First-principles data

- freestanding (001)-oriented tetragonal HfO₂ (P42/nmc) thin film with a thickness of 6 cation layers, hkl for a 3.6 × 3.6 × 5.2 Å cell, ε_biax = -3%, bare: one-shot HSE06 on r2SCAN+rVV10 orbitals and geometries (remark: this method missed its lab check; the k-mesh can miss a band edge) ionisation energy (from the bulk band edge, mean of both faces) 9.00 eV
- free-standing Hf₀.₅Zr₀.₅O₂ slab (parent phase: polar orthorhombic Pca21, orientation: (100), cation layers: 6), bare faces, alternately stacked Hf and Zr planes, polar direction parallel to c: HSE06 on r2SCAN+rVV10 geometries (remark: not checked against measurements; the k-mesh can miss a band edge) ionisation energy (polarization's positive face) 8.11 eV, ionisation energy (polarization's negative face) 8.31 eV, electron affinity (polarization's positive face) 3.10 eV, electron affinity (polarization's negative face) 3.30 eV, calculated band gap (counting any surface states) 5.01 eV
- a free-standing (011) film of 8 cation layers cut from monoclinic (P21/c) ZrO2, with 3 × (O replaced by 2 F) on each face per 38 Å² cell: r2SCAN+rVV10 (remark: not checked against measurements; the k-mesh can miss a band edge) ionisation energy (mean of both faces) 9.76 eV, electron affinity (mean of both faces) 5.17 eV, calculated band gap (counting any surface states) 4.59 eV